Calculated properties

| compound | space group | theory | result |
|---|---|---|---|
| UReB₄ | Cmmm | DFT (r2SCAN) | C44 254 GPa; C55 216 GPa; C66 225 GPa |
| Na₃LaNd₂Te₆ | C2/m | r2SCAN+rVV10 | hole effective mass m_h* normal to the (001) plane 0.67 m₀; effective mass of holes in the a direction 1.0 m₀; b-axis hole mass m_h,b 1.0 m₀ |
| BaLaAgTe₂S | Cmcm | r2SCAN+rVV10 | energy above the ground-state hull 20 meV per atom; cohesive energy (E_coh) 4.65 eV per atom; ρ_calc 6.03 g/cc; formation energy with SOC -1.691 eV per atom |
| La₂NiPdGe₂ | P6̄m2 | DFT (r2SCAN) | lanthanum 5d occupation number per atom 2.0; La 5d-band center vs. E_F (occupied states) -2.17 eV; lanthanum 4f occupation number per atom 0.2; La 4f-band center vs. E_F (occupied states) -1.35 eV; nickel 3d occupation number per atom 8.9; Ni 3d-band center vs. E_F (occupied states) -1.52 eV |
| Pd₂In₃ | P3̄m1 | DFT (r2SCAN) | B_0 106 GPa |
| Rb₂NbI₅Cl | I4mm | r2SCAN+rVV10 | maximum sphere-projected spin moment 0.61 μ_B |
| ZrAg₅ | C2/m | DFT (r2SCAN) | principal component of the electric field gradient at the zirconium site 3.00 ×10²¹ V/m²; quadrupole asymmetry parameter for zirconium 0.91; absolute value of eQV_zz/h at the zirconium nucleus 12.7 MHz; Zr NQR frequency ν_NQR (highest line) 3.42 MHz |
| RaSr₂P₂ | P3̄m1 | r2SCAN+rVV10 | m*_DOS (electrons) 1.6 m₀; N_c at 300 K 4.9e+19 cm⁻³; energy distance from the lowest conduction band to the next 1.21 eV; effective hole mass 1.4 m₀; valence-band density-of-states effective mass 3.6 m₀; effective density of states in the valence band at 300 K 1.7e+20 cm⁻³ |
| Pb₂ZnCoO₆ | R3 | hybrid DFT (HSE06) | largest sphere-integrated Co moment magnitude 2.60 μ_B |
| Y₆CoSe₅ | C2/m | DFT (r2SCAN) | cell volume per atom 24 Å3/atom |
| TlAtBr₂ | R3̄m | r2SCAN+rVV10 | energy above the ground-state hull 86 meV per atom; ρ_calc 5.29 g/cc; formation energy with SOC -0.460 eV per atom |
| C₂₀H₃₆N₄O₁₀ | P1̄ | r2SCAN+rVV10 | shortest H–O distance 0.96 Å; shortest H–N distance 1.04 Å; shortest C–H distance 1.07 Å; shortest C–O distance 1.23 Å; shortest C–N distance 1.34 Å |